## LiNbO3-type TiMnO3
r2SCAN meta-GGA results
ρ_calc: 4.70 g/cm³
energy relative to competing phases: 37 meV/atom
cohesion energy: 6.08 eV per atom
experiment: density = 4.68 g/cm³ (LiNbO3 structure (TiMnO3-II))

## ThSiO4 (space group I4_1/amd)
r2SCAN meta-GGA results
ρ_calc: 6.65 g/cm³
energy relative to competing phases: -19 meV/atom
cohesion energy: 7.29 eV per atom
experiment: density = 6.7 g/cm³ (tetragonal, 298 K)